Calculated properties

Q: What does GW (G₀W₀@HSE06) give for ordered InSb$_{2}$O$_{4}$Br$_{0.5}$Cl$_{0.5}$ in I4/mmm, #139?
A: The computed smallest direct gap is 2.980 eV.

Task: estimate the PET-OMAD-S (machine-learned potential) result for Au$_{3}$PSSe$_{3}$ in Cm, #8.
Answer: volume 23 Å³ per atom

Q: What does DSH give for Li2CuPS4 in I-42m?
A: The computed band gap is 3.4 eV.

Task: estimate the vdW-DF2 result for TiFe2Al in P4/mmm (-2.25% biaxial strain in the (100) plane).
Answer: lowest optical phonon at the zone centre (negative if imaginary) 185.8 cm⁻¹